Computed values

compound & symmetry & method & m$_{h}$* along the lightest direction [m₀] & highest hole effective mass in any crystal direction [m₀] & vertical energy spacing from the valence band edge to the next band below [eV] & minimum energy separation to the next conduction band for states near the CBM [eV] & minimum VB1–VB2 splitting over states near the VBM [eV] \\
\hline
SrGa$_{2}$SnO$_{6}$ & C2/m, #12 & a calculation of effective masses (r2SCAN on HSE06's structure, without spin-orbit coupling) & 2.81 & 11.3 & 0.24 & 3.23 & 0.00 \\